Computed values

We ran DFT (PBEsol) on TaCuNiPd (P21/m) (1 + 1 superlattice) and found that its DOS near EF (about ±0.4 eV) is 0.573 states/eV per atom.

When tetragonal YGaGe2 (P4/mmm) is calculated with r2SCAN+rVV10, the DOS near EF (about ±0.4 eV) is 0.358 states/eV per atom.